{"formula": "Ge(100)-(2×1) slab, one OH plus one H per dimer, every OH on the same row side, after Cl substitution of 1.6 OH per square nanometre", "case": "1.28 nm² cell", "xc": "r²SCAN+rVV10", "remark": "from a provisional projection", "mean ICOHP of the intact back bonds to Ge before the modification (surface Ge bonded to 1 Cl of the added atoms) [eV]": -5.08, "mean ICOHP of the intact back bonds to Ge after the modification (surface Ge bonded to 1 Cl of the added atoms) [eV]": -5.01}